We ran DFT (r2SCAN) on TaInO2 (Pmm2) and found that its ΔE_f is -2.10 eV per atom.
We ran DFT (r2SCAN) on a (010)-oriented surface of AlFe3Ti2 (Cmcm) and found that its work function φ is 4.20 eV.
When Mo2Zn3N4 (P-3m1) is calculated with DFT (r2SCAN), the ΔE_f is -0.36 eV per atom.
We ran DFT (r2SCAN) on Ag2HfO3 (P212121) and found that its ρ is 8.13 g cm⁻³, its signed distance to the hull of all other phases (positive above) is 36 meV atom⁻¹ and its atomization energy per atom is 5.38 eV per atom.
When InAgPo2 (I-42d) is calculated with r²SCAN+rVV10, the volume per atom is 36.6 A^3/atom.
We ran DFT (r2SCAN) on BaCo4N2 (P-1) (remark: the magnetic order is undecided) and found that its largest local moment is 1.98 μ_B, its saturation magnetic polarisation J_s is 0.87 T, its abs(P(E_F)) is 35 % and its FM stabilisation energy against the most favourable competing order is 0.0 meV per magnetic atom.
When V9Sc2O12 (P-3m1) is calculated with r²SCAN+U, the ρ is 5.03 g cm⁻³.
When the (021) surface of ThVO4 (Cmc21) is calculated with DFT (r2SCAN), the surface energy is 1.12 J m-2.
We ran DFT (r2SCAN) on MnTcO4 (I41md) and found that its volume per atom is 10.1 A^3/atom.
When VTa2 (Cmmm) is calculated with r²SCAN+rVV10 (remark: the magnetic order is undecided), the largest local moment is 0.80 μ_B, the saturation magnetic polarisation J_s is 0.00 T, the abs(P(E_F)) is 0.00 % and the FM stabilisation energy against the most favourable competing order is -1.7 meV per magnetic atom.
We ran DFT (r2SCAN) on BaSr2MnPHF4 (R3m) and found that its E(lowest collinear) − E(spin spiral) is 14.3 meV per magnetic atom, its spin rotation per unit length along the spiral propagation direction is 286 ° per nm, its real-space periodicity of the spiral magnetic order is 13 angstrom and its deviation from collinearity of the nearest mutually rotated spins in the spin spiral is 60 °.
When Co4VH5 (I4/m) is calculated with DFT (r2SCAN), the volume per atom is 6.3 A^3/atom.
We ran r²SCAN+rVV10 on VLaS4 (P21/m) and found that its computed band gap is 0.61 eV.
When AlMnPt2 (I4/mmm) is calculated with DFT (r2SCAN), the E(lowest collinear) − E(spin spiral) is 0.0 meV per magnetic atom, the spin rotation per unit length along the spiral propagation direction is 0 ° per nm, the deviation from collinearity of the nearest mutually rotated spins in the spin spiral is 0.00 ° and the fraction of the spin-twist energy cost canceled by competing exchange interactions is 75 %.
We ran r²SCAN+U on a (110)-oriented surface of Fe2MnNi3O8 (Imma) and found that its ionization potential is 5.72 eV.
We ran r²SCAN+rVV10 on Ta2O5 (I41/amd) and found that its net magnetization is 0.00 μB/atom.
When MnReGe2 (P21/c) is calculated with DFT (r2SCAN), the largest local moment is 3.28 μ_B, the saturation magnetic polarisation J_s is 0.00 T, the abs(P(E_F)) is 0.00 % and the FM stabilisation energy against the most favourable competing order is -7 meV per magnetic atom.
When Fe3YLi2Te6 (P-31m) (double counting: fixed, bands: pbesol, kelvin: 600) is calculated with PBEsol+DMFT at 600 K with a fixed double counting, the proportion of states on the magnetic ions at the poorer edge of the DMFT band gap, defined as 0 if the gap is absent or set by a broad band is 0.00 % and the DMFT average long-lived local moment per Fe atom is 2.99 μ_B.
When AlCu3O6 (R3) is calculated with DFT (r2SCAN), the shear elastic modulus is 110 GPa and the Young's modulus of elasticity is 282 GPa.
When Sn3In2RuNb (Pmmm) is calculated with DFT (r2SCAN), the ΔE_f is 0.07 eV per atom.
We ran DFT (r2SCAN) on a (010)-oriented surface of GaMg2SbN4 (Pmn21) and found that its ionization potential is 4.93 eV.
We ran r²SCAN+rVV10 on NbAuSe4 (P-1) and found that its ρ is 7.48 g cm⁻³, its signed distance to the hull of all other phases (positive above) is 104 meV atom⁻¹, its atomization energy per atom is 4.02 eV per atom and its density of states at the Fermi level is 0.29 per eV per atom.
When Cu7O3 (Pmmm) is calculated with DFT (r2SCAN), the largest local moment is 0.58 μ_B, the saturation magnetic polarisation J_s is 0.00 T, the abs(P(E_F)) is 0.00 % and the FM stabilisation energy against the most favourable competing order is -38 meV per magnetic atom.
We ran DFT (r2SCAN) on CrSbS3 (Pnma) and found that its ρ is 4.29 g cm⁻³, its signed distance to the hull of all other phases (positive above) is -19 meV atom⁻¹ and its atomization energy per atom is 3.67 eV per atom.